Simulation summary

compound & space group & method & result \\
\hline
RaSrCaSeO$_6$ & F$\bar{4}$3m & r2SCAN & electron effective mass 0.53 electron masses \\
BaSrCuGeSi$_2$ & Fmmm & r2SCAN & interband ε2 (3 eV) 13; interband ε2 (5 eV) 6.9 \\
Cu$_4$Au$_3$ & Immm & r2SCAN & states at Fermi level with spin-orbit coupling 0.27 per eV per atom \\
CaPt$_4$Zn$_4$ & P4$_2$/nmc & r2SCAN & colour CIELAB (L*) 79; colour CIELAB (a*) -2; colour CIELAB (b*) 3; colour CIELAB (C*) 3 \\
In$_2$Ga$_5$ & C2/m & r2SCAN & unscreened plasma energy of free electrons 7.35 eV; least unscreened plasma energy over polarisations 6.37 eV; lowest plasmon 12.75 eV; plasmonic quality −ε1/ε2 at 633 nm 1.2; sunlight absorbed by an opaque piece 17 %; daylight through a 10 nm film 10 % \\
Y6Cu2Zn & Immm & r2SCAN & resistivity times mean free path along worst axis 41.6 ×10⁻¹⁶ Ω m²; spin polarisation of current 23 % \\
Mn$_2$FeIr$_9$ & P4/mmm & r2SCAN & volume 14 Å³ per atom \\
Ca$_3$Pd$_2$Au$_2$ & C2/m & r2SCAN & states at Fermi level with spin-orbit coupling 0.41 per eV per atom \\
Ba3InAlSn2 & Imm2 & r2SCAN & mean Bader charge (Ba) 1.21 e; mean Bader charge (In) -0.88 e; mean Bader charge (Al) 0.38 e; mean Bader charge (Sn) -1.56 e \\
PtAl & C2/m & r2SCAN & mean Bader charge (Pt) -2.13 e; mean Bader charge (Al) 2.13 e \\
Cs2MgGeO4 & Pc & r2SCAN & mean Bader charge (Cs) 0.84 e; mean Bader charge (Mg) 1.75 e; mean Bader charge (Ge) 2.44 e; mean Bader charge (O) -1.47 e \\
LiAg2ZnCl6 & P1 & r2SCAN & unscreened plasma energy of free electrons 1.63 eV; least unscreened plasma energy over polarisations 0.24 eV; lowest plasmon 18.70 eV; interband onset 0.43 eV; sunlight absorbed by an opaque piece 87 %; daylight through a 10 nm film 84 % \\
PbIn$_2$Cl$_4$ & Pbam & r²SCAN with spin–orbit coupling & valence spin splitting 0.00 meV; valence spin splitting coefficient α 0.00 eV Å; conduction spin splitting 0.00 meV; conduction spin splitting coefficient α 0.00 eV Å \\
Rb$_3$YF$_6$ & Fm$\bar{3}$m & HSE06 & computed least direct gap 7.88 eV; computed band gap with spin-orbit coupling 7.83 eV \\
ZrNbMn$_4$ & C2/m & r2SCAN & magnetic moment 0.0 μB per atom \\
chromium(III) nitride (CrN) & P$\bar{6}$m2 & r2SCAN & states at the Fermi level 0.37 per eV per atom \\